First-principles data

* HfSb in Cmcm, No. 63: r2SCAN resistivity times mean free path along worst axis 31.3 ×10⁻¹⁶ Ω m²
* InPd$_6$Ca in P-6m2, No. 187: r2SCAN quadrupole coupling size (In) 13.6 MHz, highest NQR line (In) 2.27 MHz
* HgNaBr$_3$ in P-1, No. 2: r2SCAN+rVV10 shifted to the HSE06 gap refractive index at 589 nm (at 30° from c) 1.92, refractive index at 589 nm (at 59° from b) 1.99, refractive index at 589 nm (at 33° from b) 2.19
* Sr8PtSi2O14 in C2: r2SCAN electrons per atom (filled shells, Pt 5d) 7.6, band centre from the valence band top (filled shells, Pt 5d) -3.54 eV, electrons per atom (filled shells, Si 3p) 0.9, band centre from the valence band top (filled shells, Si 3p) -4.84 eV, electrons per atom (filled shells, O 2p) 5.2, band centre from the valence band top (filled shells, O 2p) -2.94 eV
* CsNaSiH6 in P312: r2SCAN volume 16.1 Å³/atom
* bcc La: r2SCAN unscreened plasma energy of free electrons 4.88 eV, lowest plasmon 8.49 eV, plasmonic quality −ε1/ε2 at 633 nm 0.55, sunlight absorbed by an opaque piece 28 %, daylight through a 10 nm film 22 %, mean interband ε2 from 800 to 2500 nm 51
* C$_{16}$H$_{15}$N$_3$O$_3$S in P-1, No. 2: r2SCAN+rVV10 electron density of states mass 3.1 m_e, effective density of conduction states at 300 K 1.4e+20 per cm³, distance to the next conduction band 0.17 eV, hole mass 2.5 m_e, hole density of states mass 3.5 m_e, effective density of valence states at 300 K 1.6e+20 per cm³
* Au$_2$Mg$_2$Sr in I4/mmm, No. 139: r2SCAN volume 23.6 Å³/atom